Within optB88-vdW//rev-vdW-DF2, the reaction CHCHCHC* → C2H2* + CHC* on Al/Rh-terminated RhAl(110) (remark: not checked against measurements) is found to have a ΔE of reaction with adsorbates at infinite separation of -0.04 eV. Within RPBE//r2SCAN+rVV10, the reaction O-H* + WF6 → O-WF5* + HF (first ligand exchange) on monoclinic HfO<sub>2</sub>(-111) ALD starting surface with 2.3 terminal hydroxyls and 2.3 bridging hydroxyls (OH) per nm² (1.31 nm² simulation cell) (remark: not checked against measurements) is found to have a reaction energy for the lowest-energy site found, between separated reactants and separated products of -0.74 eV.